Computed values

1. titanium diselenide (P6₃mc), at 4 GPa: HSE06+D3(BJ) (remark: doubtful: it includes the strain energy of another functional's geometry) enthalpy relative to the R3̄m phase -79.15 meV per atom